Crystal	System	Theory	Remark	Result
In + Sn system (two neutral atoms in free space)	classical trajectories on the repulsive branch of the lowest potential curve found, Sn impinging on stationary In, laboratory impact energy	scalar-relativistic r2SCAN	not checked against measurements	Sn(E = 203 eV) 553 eV Å²; Sn(E = 610 eV) 1090 eV Å²; Sn(E = 2034 eV) 2050 eV Å²; Sn(E = 6102 eV) 3350 eV Å²
Mg + Nb system (two neutral atoms in free space)	classical trajectories on the repulsive branch of the lowest potential curve found, Nb impinging on stationary Mg, laboratory impact energy	scalar-relativistic r2SCAN	not checked against measurements	Sn(E = 482 eV) 588 eV Å²; Sn(E = 1447 eV) 980 eV Å²; Sn(E = 4823 eV) 1580 eV Å²; Sn(E = 14468 eV) 2230 eV Å²
O + Sn system (two neutral atoms in free space)	classical trajectories on the repulsive branch of the lowest potential curve found, O impinging on stationary Sn, laboratory impact energy	scalar-relativistic r2SCAN	not checked against measurements	Sn(E = 113 eV) 73.0 eV Å²; Sn(E = 340 eV) 128 eV Å²; Sn(E = 1135 eV) 211 eV Å²; Sn(E = 3404 eV) 288 eV Å²
Al + Sn system (two neutral atoms in free space)	classical trajectories on the repulsive branch of the lowest potential curve found, Al impinging on stationary Sn, laboratory impact energy	scalar-relativistic r2SCAN	not checked against measurements; the basis may hold a barely bound electron too tightly	Sn(E = 3682 eV) 619 eV Å²
an isolated pair of neutral Se and Tl atoms	lowest electronic state found, classical scattering by the repulsive part of the potential, Tl striking Se at rest, by laboratory energy	scalar-relativistic r2SCAN	not checked against measurements	Sn(E = 359 eV) 727 eV Å²; Sn(E = 1076 eV) 1420 eV Å²; Sn(E = 3588 eV) 2730 eV Å²; Sn(E = 10764 eV) 4480 eV Å²
Al + Fe system (two neutral atoms in free space)	classical trajectories on the repulsive branch of the lowest potential curve found, Fe impinging on stationary Al, laboratory impact energy	scalar-relativistic r2SCAN	not checked against measurements	Sn(E = 307 eV) 387 eV Å²; Sn(E = 921 eV) 689 eV Å²; Sn(E = 3070 eV) 1080 eV Å²; Sn(E = 9209 eV) 1470 eV Å²
an isolated pair of neutral La and Bi atoms	lowest electronic state found, classical scattering by the repulsive part of the potential, Bi striking La at rest, by laboratory energy	scalar-relativistic r2SCAN	not checked against measurements	Sn(E = 250 eV) 803 eV Å²; Sn(E = 751 eV) 1520 eV Å²; Sn(E = 2504 eV) 2880 eV Å²; Sn(E = 7513 eV) 4800 eV Å²
Ge + Cs system (two neutral atoms in free space)	classical trajectories on the repulsive branch of the lowest potential curve found, Ge impinging on stationary Cs, laboratory impact energy	scalar-relativistic r2SCAN	not checked against measurements	Sn(E = 155 eV) 362 eV Å²; Sn(E = 464 eV) 661 eV Å²; Sn(E = 1546 eV) 1210 eV Å²; Sn(E = 4639 eV) 1900 eV Å²
Pd + Sn system (two neutral atoms in free space)	classical trajectories on the repulsive branch of the lowest potential curve found, Pd impinging on stationary Sn, laboratory impact energy	scalar-relativistic r2SCAN	not checked against measurements	Sn(E = 190 eV) 502 eV Å²; Sn(E = 569 eV) 983 eV Å²; Sn(E = 1896 eV) 1830 eV Å²; Sn(E = 5689 eV) 3010 eV Å²
Cl + Zr system (two neutral atoms in free space)	classical trajectories on the repulsive branch of the lowest potential curve found, Zr impinging on stationary Cl, laboratory impact energy	scalar-relativistic r2SCAN	not checked against measurements	Sn(E = 357 eV) 586 eV Å²; Sn(E = 1072 eV) 1060 eV Å²; Sn(E = 3573 eV) 1720 eV Å²; Sn(E = 10720 eV) 2480 eV Å²
V + Ag system (two neutral atoms in free space)	classical trajectories on the repulsive branch of the lowest potential curve found, V impinging on stationary Ag, laboratory impact energy	scalar-relativistic r2SCAN	not checked against measurements	Sn(E = 147 eV) 258 eV Å²; Sn(E = 442 eV) 480 eV Å²; Sn(E = 1472 eV) 886 eV Å²; Sn(E = 4417 eV) 1390 eV Å²
Cs + Hf system (two neutral atoms in free space)	classical trajectories on the repulsive branch of the lowest potential curve found, Cs impinging on stationary Hf, laboratory impact energy	scalar-relativistic r2SCAN	not checked against measurements	Sn(E = 174 eV) 510 eV Å²; Sn(E = 523 eV) 965 eV Å²; Sn(E = 1745 eV) 1810 eV Å²; Sn(E = 5234 eV) 3050 eV Å²